HfTa2Ga4 in I4/mmm by r2SCAN → density 11.60 g/cm3, formation energy ΔE$_{cp}$ relative to the most competing phases 46 meV/atom, cohesive energy of the solid 5.15 eV atom⁻¹, Fermi-level density of states 0.22 per eV per atom
BaMg5Ge3 in Pnma by HSE06 → calculated energy gap 0.2 eV
NiIr11PtCdSn12Bi2 in P3m1 by r2SCAN → magnetic moment per atom 0.0 μB per atom
Hf$_3$Ge$_2$B$_4$ in #164 by r2SCAN → density 10.42 g/cm3, formation energy ΔE$_{cp}$ relative to the most competing phases 144 meV/atom, cohesive energy of the solid 6.46 eV atom⁻¹, Fermi-level density of states 0.21 per eV per atom
Ti$_2$Bi in #139, nonmagnetic calculation by r2SCAN+rVV10 → density 8.39 g/cm3, cohesive energy of the solid 4.34 eV atom⁻¹, Fermi-level density of states 1.03 per eV per atom
TiPtAl5 in P4/mmm by r2SCAN → ΔE$_f$ -0.6 eV atom⁻¹
Pb2SeF2 in I4/mmm, (001) surface by r2SCAN+rVV10 (remark: may be polar) → surface formation energy 1.4 J/m^2
cubic HfO$_2$ by r2SCAN → density 10.80 g/cm3, cohesive energy of the solid 7.74 eV atom⁻¹; vs measured: density = 10.43 g/cm³ (cubic); HfO2 (monoclinic, P21/c): cohesive energy = 7.6959 eV per atom (0 K)
MgAl$_2$Te$_4$ in #166 by r2SCAN+rVV10 → cell volume per atom 31 Å3/atom
CrSi2-type NbGe$_2$, (10$\bar{1}$1) slab by learned potential, on a structure that it relaxed and DFT didn't → ML-potential ΔE$_{ads}$(CO) on the ML-relaxed, not DFT-relaxed, structure -0.85 eV
MoB$_2$O$_6$ in #31 by r2SCAN+U → magnetic moment per atom 0.0 μB per atom
Ca$_4$ReN$_4$ in #2, v$_\text{N}$ (q = 0) by r2SCAN → total magnetic moment difference (cell with one vacancy minus perfect cell) 0.97 μ_B
CsBaCaH3S in P4/nmm by HSE06 → calculated lowest direct bandgap 3.77 eV, calculated band gap in the presence of spin-orbit coupling 3.71 eV
Ca$_4$Sc$_7$ZrO$_{16}$ in #26 by r2SCAN → density 4.12 g/cm3, formation energy ΔE$_{cp}$ relative to the most competing phases 28 meV/atom, cohesive energy of the solid 6.76 eV atom⁻¹, Fermi-level density of states 0.10 per eV per atom
V$_9$Ru$_3$Au$_4$ in #99 by r2SCAN → incompressibility 189 GPa
BaPrRu$_4$Si$_2$As$_2$ in #123 by r2SCAN → area-averaged γ of the equilibrium crystal shape (ECS) 1.25 J/m^2, surface area fraction of the dominant form on the equilibrium crystal shape 42 %, equilibrium crystal shape (ECS) flatness 2.2, crystal elongation from the Wulff construction 1, sphericity Ψ of the equilibrium particle shape 0.86, energy of formation for a particle 5 nanometres in size -0.663 eV atom⁻¹
Rb$_3$MnRh$_2$Hf$_4$O$_{14}$ in #2 by r2SCAN → incompressibility 63 GPa
Ac$_2$O$_2$S in #164 by r2SCAN+rVV10 → incompressibility 98 GPa
Mg$_2$WMo$_5$Se$_8$ in #1 by r2SCAN → shear modulus 35 GPa, elastic modulus 89 GPa
D022 TaPt3 in I4/mmm, (112) surface, slab: large by the study of adsorption in BEEF-vdW (on RPBE's structures) → standard deviation of the carbon adsorption energy over the BEEF-vdW ensemble 0.30 eV, standard deviation of the oxygen adsorption energy over the BEEF-vdW ensemble 0.18 eV, Bayesian error estimate (BEEF-vdW) for the difference in carbon and oxygen adsorption energies 0.43 eV
Ca$_7$PtTa$_{16}$O$_{48}$ in #139 by r2SCANh → cell volume per atom 13 Å3/atom
BaThAl in #166 by r2SCAN+rVV10 → incompressibility 25 GPa
AgBeAlTe$_3$ in #20, carriers: holes by HSE06 → m$_h$* in the lightest direction (HSE06) 0.36 m_0, largest eigenvalue of the HSE06 hole effective mass tensor 0.62 m_0, assured hole DOS mass m$_{dh}$ calculated with the HSE06 hybrid functional 0.40 m_0, hole Fermi surface complexity factor (HSE06) 0.8, assured N$_v$*K* for holes (HSE06) 0.8, minimum same-k energy spacing between the topmost valence band and the next near the valence band maximum in HSE06 0.10 eV
LuWO$_4$Cl in #2, (10$\bar{1}$) slab by r2SCAN → IP 7.3 eV
Mn5B2As in I4/mcm by r2SCAN → calculated energy gap 0.0 eV
BaLa$_2$AlO$_4$N in #140 by r2SCAN+rVV10 → cell volume per atom 15 Å3/atom
LiScO$_2$ in #166, (0001) slab, alternate slab termination by r2SCAN (remark: may be polar) → surface formation energy 2.9 J/m^2
AgMgGaTe3 in Cm by HSE06 → calculated lowest direct bandgap 1.09 eV, calculated band gap in the presence of spin-orbit coupling 0.97 eV
TaW2Ge in P4/nmm, (001) surface by the study of adsorption in HSE06+D4 (starting from r2SCAN's structures) → adsorption energy ΔE_H calculated with HSE06+D4 0.03 eV
CuReN$_2$ in #194 by r2SCAN → shear modulus 116 GPa, elastic modulus 306 GPa
Rb$_3$NaMg$_6$Sn$_2$O$_{12}$ in #12 by r2SCAN → cell volume per atom 12 Å3/atom
Sc3WN5 in R-3 by r2SCAN → cell volume per atom 16 Å3/atom